With r2SCAN+rVV10, we obtain for the reaction Ge-Ge + H2S → Ge-SH + H-Ge of one molecule with one Ge-Ge bond in amorphous-phase GeSe (reactant complex, at a typical 2.72 Å Ge–Ge bond, attacked Ge bonded to 2 Se and 1 Ge, leaving Ge to 2 Se and 2 Ge at 114°, 115° and 127° to the bond) (remark: a learned potential made the glass; other bonds change too) a Bader effective charge of the Ge being attacked of 0.62 e, a Bader charge on the leaving Ge atom of 0.44 e, a Bader charge of the sulfur from the molecule of -0.03 e and a QTAIM charge of the transferred H atom of -0.04 e.
Calculations on the reaction Ge-O + HBr → Ge-Br + H-O of one molecule with one Ge-O bond in amorphous-phase GeO₂ (with the unreacted molecule near a typical 1.74 Å bond between the Ge to be attacked (4 O neighbors) and the leaving O (2 Ge neighbors, bond angle 127°)) with r2SCAN+rVV10 (remark: a learned potential made the glass) yield a Bader effective charge of the Ge being attacked of 2.51 e, a Bader charge on the leaving O atom of -1.25 e, a Bader charge of the bromine from the molecule of -0.13 e and a QTAIM charge of the transferred H atom of 0.15 e.
With r2SCAN+rVV10, we obtain for the reaction Ge-Se + HBr → Ge-Br + H-Se of one molecule with one Ge-Se bond in amorphous GeSe2 (at one 2.36 Å bond picked as typical, with the attacked Ge bonded to 4 Se, and the leaving Se to 2 Ge at an angle of 102° to the bond, at the transition state) (remark: a learned potential made the glass) a Bader effective charge of the Ge being attacked of 0.95 e, a Bader charge on the leaving Se atom of -0.26 e, a Bader charge of the bromine from the molecule of -0.51 e and a QTAIM charge of the transferred H atom of 0.13 e.